Simulation summary

Within r²SCAN, monoclinic NaSbP2S6 (P21) is found to have a density of 2.79 g/cm³, an energy above competing phases of 5 meV/atom and a cohesive energy of 3.33 eV/atom. Within r²SCAN, tetragonal LaGdO2 (I41/amd) is found to have a density of 8.63 g/cm³, a cohesive energy of 6.39 eV/atom and a states at Fermi level of 0.454 per eV per atom. Within r²SCAN+U, triclinic Li6Cu9(PO4)8 (P-1) is found to have a density of 3.91 g/cm³ and an energy above competing phases of 10 meV/atom. monoclinic FeP2O6 (C2/c) was studied in r²SCAN+U, where its density equals 3.24 g/cm³ and its energy above competing phases equals -36 meV/atom. scheelite SrWO4 was studied in r²SCAN, where its density equals 6.33 g/cm³, its energy above competing phases equals -122 meV/atom and its cohesive energy equals 6.41 eV/atom. As measured, it has a density of 6.35 g/cm³ (scheelite, calculated from X-ray cell). Within r²SCAN, LaCuOS (P4/nmm) is found to have a density of 6.17 g/cm³, an energy above competing phases of -22 meV/atom and a cohesive energy of 5.67 eV/atom. In the lab, it shows a density of 6.14 g/cm³ (measured density). cubic IrSbTe (P213) was studied in r²SCAN, where its density equals 10.94 g/cm³, its energy above competing phases equals -89 meV/atom and its cohesive energy equals 4.46 eV/atom. When it is measured, the density is 11.2 g/cm³ (pyrite type, 298 K, ordered, X-ray density). cubic Ti3Co5 (Im-3m) was studied in r²SCAN, where its density equals 7.22 g/cm³, its energy above competing phases equals 64 meV/atom, its cohesive energy equals 4.95 eV/atom and its states at Fermi level equals 0.65 per eV per atom. Within r²SCAN, Pt2HfSi (Cmcm) is found to have a density of 15.63 g/cm³, an energy above competing phases of 13 meV/atom, a cohesive energy of 6.71 eV/atom and a states at Fermi level of 0.35 per eV per atom. Within r²SCAN+rVV10, tetragonal Cu2MgSnTe4 (I-4) is found to have a density of 5.48 g/cm³ and a cohesive energy of 3.28 eV/atom. Within r²SCAN, hexagonal PdTe is found to have a density of 8.94 g/cm³, an energy above competing phases of 23 meV/atom, a cohesive energy of 3.54 eV/atom and a states at Fermi level of 0.53 per eV per atom. In the lab, it shows a density of 9.18 g/cm³ (kotulskite, nickeline type) and a cohesive energy of 626 kJ/mol, or 3.24 eV per atom (heats of formation). half-Heusler LiZnP was studied in r²SCAN+rVV10, where its density equals 3.73 g/cm³, its energy above competing phases equals -132 meV/atom and its cohesive energy equals 2.93 eV/atom. monoclinic Ba2CdRuO6 (C2/m) was studied in r²SCAN, where its density equals 6.77 g/cm³, its energy above competing phases equals 6 meV/atom, its cohesive energy equals 4.84 eV/atom and its states at Fermi level equals 0.75 per eV per atom. orthorhombic LiCu2 (Immm) was studied in r²SCAN, where its density equals 6.26 g/cm³, its energy above competing phases equals 36 meV/atom, its cohesive energy equals 3.12 eV/atom and its states at Fermi level equals 0.29 per eV per atom. Within r²SCAN, double perovskite Sr2LuRuO6 is found to have a density of 6.81 g/cm³, an energy above competing phases of -43 meV/atom and a cohesive energy of 5.87 eV/atom. monoclinic Zn3Te2S (Cc) was studied in r²SCAN+rVV10, where its density equals 5.37 g/cm³, its energy above competing phases equals 34 meV/atom and its cohesive energy equals 2.82 eV/atom.